Simulation summary

Formula & Symmetry & Functional & Remark & Result \\
\hline
FeCo2Pd & P3m1 & EAM (force field) & - & shear modulus (VRH average) 52.80 GPa; Hill Young's modulus EH 143.0 GPa; stiffness matrix element C11 239.4 GPa; stiffness matrix element C12 147.8 GPa; stiffness matrix element C13 105.3 GPa; stiffness matrix element C33 277.0 GPa \\
Cr1 Ni6 Pt1 & P4/mmm & PET-OMat-S (machine-learned potential) & - & shear modulus (VRH average) 86.85 GPa; Hill Young's modulus EH 227.0 GPa; highest Gamma-point phonon wavenumber of the calculated cell 273.4 cm^-1; Poisson's ratio νH in the Hill approximation 0.307; longitudinal sound velocity vl (polycrystalline) 5.370 km s⁻¹; polycrystalline transverse sound velocity 2.836 km s⁻¹ \\
V6TeSe & P-3 & MACE-MPA-0 (machine-learned potential) & - & shear modulus (VRH average) 52.68 GPa; Hill Young's modulus EH 139.9 GPa; highest Gamma-point phonon wavenumber of the calculated cell 175.6 cm^-1; energy relative to the Pm3̄ ordering -18.03 meV atom⁻¹; Poisson's ratio νH in the Hill approximation 0.328; longitudinal sound velocity vl (polycrystalline) 5.183 km s⁻¹ \\
Nb7Ni & I4/mmm & MACE-MPA-0 (machine-learned potential) & - & shear modulus (VRH average) 36.71 GPa; Hill Young's modulus EH 103.4 GPa; stiffness matrix element C11 240.8 GPa; stiffness matrix element C12 178.6 GPa; stiffness matrix element C13 144.1 GPa; stiffness matrix element C33 272.9 GPa \\
Pd7 Ti1 & P6̄m2 & PET-OMat-S (machine-learned potential) & - & shear modulus (VRH average) 53.16 GPa; Hill Young's modulus EH 144.6 GPa; stiffness matrix element C11 248.2 GPa; stiffness matrix element C12 137.3 GPa; stiffness matrix element C13 125.7 GPa; stiffness matrix element C33 280.8 GPa \\
Cd3Hg5S4Se4 & P3m1 & Stillinger-Weber (force field) & - & shear modulus (VRH average) 26.04 GPa; Hill Young's modulus EH 68.08 GPa; stiffness matrix element C11 96.26 GPa; stiffness matrix element C12 42.57 GPa; stiffness matrix element C13 38.17 GPa; stiffness matrix element C33 99.63 GPa \\
Mn2 Se4 Si1 & I4̄2m & PBEsol & - & shear modulus (VRH average) 13.21 GPa; Hill Young's modulus EH 34.55 GPa; highest spin moment of any atom 3.975 Bohr magnetons; Poisson's ratio νH in the Hill approximation 0.307; longitudinal sound velocity vl (polycrystalline) 3.240 km s⁻¹ \\
Ba1 In6 Pb2 & P4/mmm & PET-OMAD-S (machine-learned potential) & doubtful: it relaxed to a cell whose proportions differ from the given one's by over 8% & shear modulus (VRH average) 5.09 GPa; Hill Young's modulus EH 14.55 GPa; stiffness matrix element C11 37.23 GPa; stiffness matrix element C12 28.85 GPa; stiffness matrix element C13 32.32 GPa; stiffness matrix element C33 50.01 GPa \\
Ni1 P1 V6 & P3̄ & PET-OMat-S (machine-learned potential) & - & shear modulus (VRH average) 95.64 GPa; Hill Young's modulus EH 244.7 GPa; highest Gamma-point phonon wavenumber of the calculated cell 330.2 cm^-1; energy relative to the Pm3̄ ordering 5.365 meV atom⁻¹; Poisson's ratio νH in the Hill approximation 0.279; longitudinal sound velocity vl (polycrystalline) 6.913 km s⁻¹ \\
Mn1 Ni1 O8 Sb2 & Cmmm & PET-OMat-S (machine-learned potential) & - & shear modulus (VRH average) 93.12 GPa; Hill Young's modulus EH 236.8 GPa; Poisson's ratio νH in the Hill approximation 0.272; longitudinal sound velocity vl (polycrystalline) 7.012 km s⁻¹; polycrystalline transverse sound velocity 3.926 km s⁻¹; Debye temperature (elastic) 583.0 K \\
Ba1 Bi1 Na1 S3 & P2₁/m & MACE-MPA-0 (machine-learned potential) & - & shear modulus (VRH average) 14.51 GPa; Hill Young's modulus EH 37.91 GPa; Poisson's ratio νH in the Hill approximation 0.306; longitudinal sound velocity vl (polycrystalline) 3.351 km s⁻¹; polycrystalline transverse sound velocity 1.771 km s⁻¹; Debye temperature (elastic) 194.5 K \\
Al5 As1 N2 P2 & I4̄m2 & PET-OMat-S (machine-learned potential) & - & shear modulus (VRH average) 53.66 GPa; Hill Young's modulus EH 137.3 GPa; stiffness matrix element C11 190.5 GPa; stiffness matrix element C12 44.69 GPa; stiffness matrix element C13 83.36 GPa; stiffness matrix element C33 131.3 GPa \\
Y2Mn2Ga2Si & C2/m & PET-OMat-S (machine-learned potential) & - & shear modulus (VRH average) 31.54 GPa; Hill Young's modulus EH 83.15 GPa; Poisson's ratio νH in the Hill approximation 0.318; longitudinal sound velocity vl (polycrystalline) 4.566 km s⁻¹; polycrystalline transverse sound velocity 2.358 km s⁻¹; Debye temperature (elastic) 294.4 K \\
Pb4 Se4 Te1 Zn1 & P3m1 & GFN1-xTB (tight binding) & - & shear modulus (VRH average) 27.48 GPa; Hill Young's modulus EH 73.18 GPa; Poisson's ratio νH in the Hill approximation 0.332; longitudinal sound velocity vl (polycrystalline) 3.644 km s⁻¹; polycrystalline transverse sound velocity 1.829 km s⁻¹; Debye temperature (elastic) 203.5 K \\
Ni1 Ru3 & P4/mmm & PET-OMat-S (machine-learned potential) & - & shear modulus (VRH average) 141.1 GPa; Hill Young's modulus EH 358.6 GPa; Poisson's ratio νH in the Hill approximation 0.271; longitudinal sound velocity vl (polycrystalline) 6.260 km s⁻¹; polycrystalline transverse sound velocity 3.510 km s⁻¹; Debye temperature (elastic) 493.1 K \\
La1 Si1 Zn1 & P6̄m2 & MACE-MPA-0 (machine-learned potential) & - & shear modulus (VRH average) 48.76 GPa; Hill Young's modulus EH 117.2 GPa; stiffness matrix element C11 140.9 GPa; stiffness matrix element C12 29.48 GPa; stiffness matrix element C13 34.97 GPa; stiffness matrix element C33 110.8 GPa \\